Task: estimate the LDA result for TiSi (titanium monosilicide) (Fm-3m).
Answer: density of states within about 0.4 eV of the Fermi energy 0.353 states/eV per atom and highest zone-center phonon frequency of the computed cell 416.6 1/cm

Q: What does rVV10 give for TiNbS (P4/nmm)?
A: The density of states within about 0.4 eV of the Fermi energy is 0.661 states/eV per atom and the highest zone-center phonon frequency of the computed cell is 332.6 1/cm.

Task: estimate the r²SCAN+D3(BJ)-ATM+SOC result for GaP2 (Pa-3) (remark: doubtful).
Answer: density of states within about 0.4 eV of the Fermi energy 0.400 states/eV per atom

Task: estimate the LDA result for Sc3Hf2AlRh6 (Immm).
Answer: density of states within about 0.4 eV of the Fermi energy 0.604 states/eV per atom